DFT (PBEsol) run on TiNiSi2, (001) film, about 10 Å thick (on the ordered crystal's own axes), with Hf for the outermost Ti finished: E_vac − EF = 3.36 eV